* monoclinic hafnium oxide [P2₁/c], S-Ta pair (S_O–Ta_Hf): hybrid DFT (HSE06) (remark: the host may rearrange around S_O–Ta_Hf(+7); S_O–Ta_Hf(+7) may not be converged; the host may rearrange around S_O(+6); S_O(+6) may not be converged; a level of S_O–Ta_Hf may be missing) binding energy Eb for S_O•••••• + Ta_Hf• → (S_O-Ta_Hf)••••••• (isolated defects minus complex) -1.16 eV